antiparallel bilayer of CdI2-type ZnCl2 on PtS2 sliding from AbC AcB to AbC BaC stacking, sites lettered from the bottom, anions in capitals, strained to a common lattice by r²SCAN+rVV10 (remark: not checked against measurements; rough, as the fitted sliding curve is poor; the shear stress is rough) => peak sliding shear stress from the AbC BaC stacking configuration 290 MPa
a parallel bilayer of CdI2-type ZnBr2 on ZrS2 sliding from AbC AbC to AbC BcA stacking, sites lettered from the bottom, anions in capitals, strained to a common lattice by r²SCAN+rVV10 (remark: not checked against measurements; the shear stress is rough) => peak interlayer shear stress (AbC AbC start) 294 MPa
antiparallel bilayer of SnS$_{2}$ on GaS sliding from AbbA BaC to AbbA CbA stacking, sites lettered from the bottom, anions in capitals, strained to a common lattice by optB86b-vdW (remark: not checked against measurements) => peak interlayer shear stress (out of AbbA CbA stacking) 342 MPa
bilayer of SnSSe (S-Sn-Se from the bottom) on GaSe sliding from AbbA BaC to AbbA CbA stacking, sites lettered from the bottom, anions in capitals, strained to a common lattice by LDA (remark: not checked against measurements) => peak interlayer shear stress (out of AbbA CbA stacking) 492 MPa